First-principles data

With ωB97M-V/SMD//B3LYP-D4 with no outer waters, we obtain for aqueous [CoF4(H2O)2]⁻ (octahedral, singlet) a lowest Co–F Wiberg bond index of 0.37, a maximum Co–F Wiberg bond index of 0.42 and a Wiberg bond index for Co–O(aqua) of 0.28.